First-principles data

formula  symmetry  case  method  result
monoclinic zirconium oxide  -  La–Ta defect pair (La_Zr–Ta_Zr), charge -1, spin 1/2, about C1 symmetry, nucleus: Zr with 7 O at 2.05 to 2.27 Å, 3.41 Å from the atom with the most spin  DD-PBE0 on HSE06 geometries  Voronoi spin population of the atom 0.013 electrons
3C-silicon carbide  F4̄3m  Be replacing Si (Be_Si), 3C polytype, charge 0, spin 1, about C2v symmetry, nucleus: Si with 4 C at 1.87 to 1.90 Å, 1.87 Å from the atom with the most spin, mean of 2 alike  DFT-HSE06  Voronoi spin population of the atom 0.006 electrons; integrated s spin density inside the atomic PAW sphere -0.002 electrons; p-orbital spin population in the atom's PAW sphere -0.003 electrons; d-projected spin magnetization within the atom's PAW sphere 0.009 electrons
diamond cubic silicon  Fd3̄m  pair made of Au on a lattice site and an interstitial vanadium atom, charge +2, spin 1, about C2v symmetry, nucleus: Si with 3 Si at 2.35 to 2.39 Å, 1 V at 2.45 Å and 1 Au at 2.48 Å, 2.45 Å from the atom with the most spin, mean of 2 alike  r²SCAN on HSE06 geometries  Voronoi spin population of the atom -0.085 electrons
hafnon (hafnium orthosilicate)  -  B–H defect pair (B_Si–Hᵢ), charge +1, spin 1/2, about C1 symmetry, nucleus: Hf with 8 O at 2.05 to 2.33 Å, 2.33 Å from the atom with the most spin  r²SCAN on HSE06 geometries  Voronoi spin population of the atom -0.008 electrons